First-principles data

HSE06 hybrid DFT gives CaMn7O12 (space group Im-3, No. 204) (remark: not the ground state) a largest spin moment on one atom of 3.881 μB.
HSE06 hybrid DFT gives GdLa6Se8 (space group Fm-3m, No. 225) a largest spin moment on one atom of 7.108 μB, a Poisson's ratio (Hill average) of 0.265, a longitudinal speed of sound in a polycrystal of 4.264 km/s, a transverse speed of sound in a polycrystal of 2.411 km/s and an elastic Debye temperature of 258.2 K.
DFT (PBEsol) gives Fe3NiTa2 (space group R-3m, No. 166) (120° magnetic order) a largest spin moment on one atom of 0.663 μB and an energy relative to the parallel start of 94.24 meV per Fe atom.
SCAN predicts that Mn2PbSTe2 (space group Imm2, No. 44) (remark: not the ground state) has a largest spin moment on one atom of 4.443 μB.